DFT results

| crystal | case | functional | remark | result |
|---|---|---|---|---|
| uncovered (110) face of molybdenum | Cl atom (bonded to 3 Mo of the surface) of reacted SiH3Cl (split into SiH2 (on Mo), H (on Mo) and Cl (on Mo)), areal coverage of 0.89 per square nanometer | r2SCAN ΔSCF on r2SCAN+rVV10 geometries | its lab check passed, but had no case like this; other products may be lower | Cl 2p3/2 core-level binding energy (CLBE, Fermi-level reference, aligned to one measured peak) 199.36 eV |
| Al₂O₃(0001) (α phase, hydroxylated, terminal OH: 5.1 nm⁻², bridging OH: 5.1 nm⁻²) | Cl atom (bonded to Al of the surface; accepting an H bond from O) of reacted SiH2Cl2 (split into ClH3OSi (with OH from the slab, with no bond to the surface) and Cl (on Al)), areal coverage of 0.73 per square nanometer | PBEsol ΔSCF on r2SCAN+rVV10 geometries | its lab check passed, but had no case like this; other products may be lower | Cl 2p3/2 binding energy (referenced to the vacuum level of the adsorbate-free surface, calibrated to one measured line) 204.55 eV |
| bare monoclinic HfO2(-111) | Cl atom (in Cl4Nb; bonded to Nb) of reacted NbCl5 (split into Cl4Nb (on Hf and O) and Cl (on Hf)), coverage 0.76 per nm² | HSE06 ΔSCF on r2SCAN+rVV10 geometries | its lab check passed, but had no case like this; other products may be lower | Cl 2p3/2 binding energy (referenced to the vacuum level of the adsorbate-free surface, calibrated to one measured line) 204.16 eV |
| fluorinated hexagonal (wurtzite) ZnO(101̄0) with a surface F density of 11.9 nm⁻² | Cl atom (in Cl3Ti; bonded to Ti; one of 2 alike) of reacted TiCl4 (split into Cl3Ti (on F, O and Zn) and Cl (on Zn)), areal coverage of 0.75 per square nanometer | PBEsol ΔSCF on r2SCAN+rVV10 geometries | its lab check passed, but had no case like this; the surface is metastable, as it has a lower form; other products may be lower | Cl 2p3/2 binding energy (referenced to the vacuum level of the adsorbate-free surface, calibrated to one measured line) 205.30 eV |
| O-precovered Ru(0001) (0.25 ML, hcp sites, 2×2) | Cl atom (bonded to 3 Ru of the surface; one of 2 alike) of reacted SiMeCl3 (split into CH3ClSi (on O and Ru) and 2 × Cl (on Ru)), areal coverage of 0.99 per square nanometer | PBEsol ΔSCF on r2SCAN+rVV10 geometries | its lab check passed, but had no case like this; other products may be lower | Cl 2p3/2 core-level binding energy (CLBE, Fermi-level reference, aligned to one measured peak) 198.62 eV |
| bare (010)-oriented β-Ga₂O₃ surface | Cl atom (in Cl4Ta; bonded to Ta, and to Ga of the surface; Cl-Ta 2.71 Å, Cl-surface Ga 2.26 Å) of reacted TaCl5 (split into Cl4Ta (on Ga and O) and Cl (on Ga)), areal coverage of 0.73 per square nanometer | PBEsol ΔSCF on r2SCAN+rVV10 geometries | its lab check passed, but had no case like this; the surface is metastable, as it has a lower form; other products may be lower | Cl 2p3/2 binding energy (referenced to the vacuum level of the adsorbate-free surface, calibrated to one measured line) 204.92 eV |
| bare Cu(100) | Cl atom (in ClH2Si; bonded to Si) of the adsorbed product of the step SiH2Cl2 → SiH2Cl* + Cl*, coverage 0.99 per nm² | RPBE ΔSCF on r2SCAN+rVV10 geometries | its lab check passed, but had no case like this; the product may have lower forms | Cl 2p3/2 core-level binding energy (CLBE, Fermi-level reference, aligned to one measured peak) 199.03 eV |
| bare (001) surface of C54-TiSi₂ | Cl atom (bonded to P; one of 3 alike) of intact adsorbed PCl3, areal coverage of 0.64 per square nanometer | PBEsol ΔSCF on r2SCAN+rVV10 geometries | its lab check passed, but had no case like this; the thin slab distorts; the surface is metastable, as it has a lower form; at best metastable, as a reacted form is lower | Cl 2p3/2 core-level binding energy (CLBE, Fermi-level reference, aligned to one measured peak) 199.25 eV |
| AlN (0001) face with adsorbed fluorine (F/top-layer Al atomic ratio = 0.75) | Cl atom (bonded to Si) of intact adsorbed SiCl4, areal coverage of 1.00 per square nanometer | HSE06 ΔSCF on r2SCAN+rVV10 geometries | its lab check passed, but had no case like this; the slab has an unscreened polarization field; the slab's own field lowers the top's lines by roughly 0.55 eV against the substrate's; at best metastable, as a reacted form is lower; a bond of the surface opens | Cl 2p3/2 binding energy (referenced to the vacuum level of the adsorbate-free surface, calibrated to one measured line) 207.00 eV |